According to r2SCAN+U, orthorhombic Cr2 Mo1 O6 [P2<sub>1</sub>2<sub>1</sub>2] has a largest atomic moment of 2.44 μB, a magnetisation of 0.76 T and a lead of parallel spins over the best other order of 11 meV per magnetic atom.